Simulation summary

When the reaction Mo(PhEt)2 → C16H19Mo* + H* (by C-H scission; Mo(PhEt)2 = bis(ethylbenzene)molybdenum) at a full inhibitor layer of trimethoxy(propyl)silane (bound by Si(nPr)(OMe)3 → SiC5H13O2* + CH2O* + ½ H2; 2.0 per nm²) on bare W(110) (1.48 nm² cell) is calculated with r2SCAN+rVV10 (remark: the inhibitors move aside, over an unknown barrier), the reacting C-H distance at the transition state is 1.53 Å, the reacting H-W distance at the transition state is 2.93 Å and the reacting C-W distance at the transition state is 2.54 Å.
We ran r2SCAN+rVV10 on the reaction HfCp2Cl2 → C10H9Cl2Hf* + H* (by C-H scission; HfCp2Cl2 = dichlorobis(cyclopentadienyl)hafnium) at a full inhibitor layer of bis(dimethylamino)dimethylsilane (bound by SiMe2(NMe2)2 → SiC6H17N2* + ½ H2; 1.9 per nm²) on bare (0001) face of ruthenium (slab cell with a surface area of 1.57 nm²) (remark: an unconfirmed saddle; the inhibitors move aside, over an unknown barrier) and found that its reacting C-H distance at the transition state is 1.52 Å, its reacting H-Ru distance at the transition state is 1.63 Å and its reacting C-Ru distance at the transition state is 2.09 Å.
We ran r2SCAN+rVV10 on the reaction HfCp(NMe2)3 → C11H22HfN3* + H* (by C-H scission; HfCp(NMe2)3 = (cyclopentadienyl)tris(dimethylamido)hafnium) at a full inhibitor layer of acetic acid (bound by AcOH → C2H3O2* + ½ H2; 6.7 per nm²) on bare (111) face of copper (slab cell with a surface area of 1.48 nm²) (remark: the inhibitors move aside, over an unknown barrier) and found that its reacting C-H distance at the transition state is 1.91 Å, its reacting H-Cu distance at the transition state is 2.23 Å and its reacting C-Cu distance at the transition state is 3.62 Å.
When the reaction Mo(PhEt)2 → C16H19Mo* + H* (by C-H scission; Mo(PhEt)2 = bis(ethylbenzene)molybdenum) at a full inhibitor layer of (dimethylamino)trimethylsilane (bound by SiMe3(NMe2) → SiC5H14N* + ½ H2; 2.0 per nm²) on bare Mo(110) (1.54 nm² cell) is calculated with r2SCAN+rVV10 (remark: an unconfirmed saddle), the reacting C-H distance at the transition state is 1.49 Å, the reacting H-Mo distance at the transition state is 2.10 Å and the reacting C-Mo distance at the transition state is 2.52 Å.
When the reaction Ru(EtCp)2 → C14H17Ru* + H* (by C-H scission; Ru(EtCp)2 = bis(ethylcyclopentadienyl)ruthenium) at a full inhibitor layer of 3-hexyne (bound by hexyne → C6H9* + ½ H2; 3.4 per nm²), less one molecule per cell, on bare (0001) face of cobalt (slab cell with a surface area of 1.47 nm²) is calculated with r2SCAN+rVV10, the reacting C-H distance at the transition state is 1.62 Å, the reacting H-Co distance at the transition state is 1.55 Å and the reacting C-Co distance at the transition state is 2.01 Å.